Simulation summary

CCSD(T) with measured sublimation enthalpies predicts that the reaction Ru(C6H6)(tmm)(g) + 2 (CH3)3CNH2(g) → Ru(s) + 8 C2H4(g) + 2 HCN(g) (tmm: trimethylenemethane) has a reaction enthalpy at 298 K of 6.60 eV.